Simulation summary

MACE-MPA-0+D3(BJ) (machine-learned potential) run on GaInS2 (space group R3m) finished: lowest optical phonon frequency at Γ (imaginary shown as negative) = 65.59 cm-1
PBE run on wurtzite aluminum nitride, uniaxial strain ε = +2% along [0001] finished: lowest optical phonon frequency at Γ (imaginary shown as negative) = 232.8 cm-1
SevenNet-0 (machine-learned potential) run on CuZn2O3 (space group P3m1) finished: lowest optical phonon frequency at Γ (imaginary shown as negative) = 40.50 cm-1
r2SCAN run on Al2GaScO6 (space group P-3m1) finished: lowest optical phonon frequency at Γ (imaginary shown as negative) = 118.4 cm-1